First-principles data

TiCs₂F₆ (Fm3̄m, cubic) | r2SCAN+U | calculated density 3.84 g cm⁻³ | energy above the convex hull of competing phases 8 meV per atom; vs expt.: TiCs2F6 (P-3m1): density = 4.1 g/cm³
MgSO₃·6H₂O (R3, rhombohedral) | r2SCAN+rVV10 | calculated density 1.78 g cm⁻³ | energy above the convex hull of competing phases 16 meV per atom | cohesive energy per atom 3.85 eV per atom; vs expt.: density = 1.72 g/cm³ (hexagonal, 298 K)
Ni₂KP₂ (Cmcm, orthorhombic) | r2SCAN+rVV10 | calculated density 3.92 g cm⁻³ | cohesive energy per atom 4.15 eV per atom | density of states at the Fermi energy 0.274 per eV per atom
MgNb2B6 (P6/mmm) | r2SCAN | calculated density 5.41 g cm⁻³ | cohesive energy per atom 6.34 eV per atom | density of states at the Fermi energy 0.29 per eV per atom
HfZrO2F4 (C2), no spin | r2SCAN | calculated density 6.07 g cm⁻³ | cohesive energy per atom 6.58 eV per atom
HgPbF₈ (C2/m, monoclinic) | r2SCAN | calculated density 5.19 g cm⁻³ | cohesive energy per atom 2.55 eV per atom
IrUO₆ (R3̄, rhombohedral) | r2SCAN | calculated density 7.58 g cm⁻³ | cohesive energy per atom 5.56 eV per atom | density of states at the Fermi energy 0.15 per eV per atom
BiInTi₆ (Pm3̄, cubic) | PBE | calculated density 6.87 g cm⁻³ | energy above the convex hull of competing phases 3 meV per atom | cohesive energy per atom 4.69 eV per atom | density of states at the Fermi energy 1.59 per eV per atom